| Formula | Case | Functional | Remark | Energy of the parent bulk crystal relative to the bulk monoclinic (P21/c) phase [meV per cation] |
|---|---|---|---|---|
| isolated slab with 6 metal-atom layers built from bulk ferroelectric Pca21 ZrO2 in the (001) orientation | polar axis c, with 1 × (3 O replaced by 2 N) on each face per 27 Å² cell, faces named by its polarization as cut | one-shot HSE06 on r2SCAN+rVV10 orbitals and geometries | not checked against measurements | 62.4 |
| a free-standing (100) film of 3 cation layers cut from antipolar orthorhombic (Pbca) Hf0.5Zr0.5O2 | indexed on a 10.0 × 5.2 × 5.1 Å cell, Hf and Zr in alternate planes, bare | r2SCAN+rVV10 | not checked against measurements | 21.6 |
| freestanding nanosheet of polar Pmn2_1-phase HfO2 with (011) faces and 4 cation layers | bare slab, face polarity assigned from the unrelaxed cut, indices in the 3.4 × 5.1 × 3.8 Å basis | HSE06 on r2SCAN+rVV10 geometries | not checked against measurements | 135.6 |